Simulation summary

hexagonal Hf4SiN3 (P63/mmc), interstitial Co (Co_{i}) by r2SCAN meta-GGA -> partial atomic volume of a single added Co atom 7.8 Å³, net cell magnetic moment change ΔM for one added Co atom 0.00 Bohr magnetons
BaMn2Si2O7 (C2/c), (111) surface by r²SCAN+U -> surface energy σ 0.91 J/m²
orthorhombic NiTi2O5 (Cmcm) by r²SCAN, with faces that a learned potential relaxed and DFT didn't -> 5 nm particle formation energy from slabs optimized with a machine learning potential rather than DFT -2.665 eV/atom
orthorhombic Ni2Ir (Cmcm) by r2SCAN meta-GGA -> magnetic moment 0.67 Bohr magnetons per atom